DFT results

Within hybrid DFT (HSE06), BaTi2O5 in Pnma is found to have a total magnetic moment per atom of 0.00 μB per atom.

Within DFT (r2SCAN), Al3Sc9N2 in #164 (remark: the magnetic order is undecided) is found to have a total magnetic moment per atom of 0.13 μB per atom.

TiCrLaCaO6 in #7 was studied in DFT (r2SCAN), where its total magnetic moment per atom equals 0.00 μB per atom.

Within r2SCAN+rVV10, Heusler SnNi2Sc is found to have a total magnetic moment per atom of 0.00 μB per atom.

Fe4CsAs2 in #166 was studied in DFT (r2SCAN) (remark: the magnetic order is undecided), where its total magnetic moment per atom equals 1.58 μB per atom.

Al2Rb2Sb3 in #61 was studied in r2SCAN+rVV10, where its total magnetic moment per atom equals 0.00 μB per atom.

Within DFT (r2SCAN), ThCr2Si2-type Cu2BaS2 is found to have a total magnetic moment per atom of 0.00 μB per atom.

MnHoO3 in #62 was studied in r2SCAN+rVV10 (remark: 4f moments left out), where its total magnetic moment per atom equals 0.00 μB per atom.

Al4Y2Sr6O15 in #5 was studied in DFT (r2SCAN), where its total magnetic moment per atom equals 0.00 μB per atom.

Within DFT-PBEsol, Hf4ScN5 in #166 is found to have a total magnetic moment per atom of 0.00 μB per atom.

MgHgSeS in R3m was studied in DFT (r2SCAN), where its total magnetic moment per atom equals 0.00 μB per atom.

Within r2SCANh, AlGa7Ag8Se8S8 in #1 is found to have a total magnetic moment per atom of 0.00 μB per atom.

Ir4BiBa5O18 in #1 was studied in DFT (r2SCAN) (remark: the magnetic order is undecided), where its total magnetic moment per atom equals 0.04 μB per atom.

Within DFT (r2SCAN), Al2Ca5Si3O14 in #15 is found to have a total magnetic moment per atom of 0.00 μB per atom.

As measured, MnBiO3 (C2/c) has a saturation moment per atom of 0.72 μB (monoclinic perovskite). Within r2SCAN+U, MnBiO3 in #15 is found to have a total magnetic moment per atom of 0.80 μB per atom.

Within r2SCAN+rVV10, zircon-type YAsO4 in #141 is found to have a total magnetic moment per atom of 0.00 μB per atom.